DFT results

Formula & Space group & Method & Result \\
\hline
Ni2 Pd1 Sn4 & R$\bar{3}$m, No. 166 & r2SCAN meta-GGA & length of lattice vector a 4.153 angstrom; lattice parameter c 26.81 angstrom; theoretical density 8.692 g cm⁻³; average nearest-neighbor distance 2.619 angstrom; shortest interatomic distance 2.566 angstrom \\
Ga3 N2 P1 & I$\bar{4}$m2, No. 119 & r2SCAN meta-GGA & length of lattice vector a 3.432 angstrom; lattice parameter c 14.26 angstrom \\